DFT results

r2SCAN predicts that the (010) surface of Al4PAsSb2 [Cm] (6.2 Å film) has a calculated lowest direct bandgap of 0.349 eV.
PBEsol gives AlRu [R3̄m] (at a (111) biaxial strain of -1.5%) a lattice parameter a of 4.145 Å and a c of 5.206 Å.